Calculated properties

fcc Fe (Fm-3m), -1% uniaxial strain along [110]; DFT-r2SCAN (remark: doubtful: the cells may be in different spin or electronic states, so their differences needn't come from the stated change); minimum first-shell distance around Fe 2.446 Å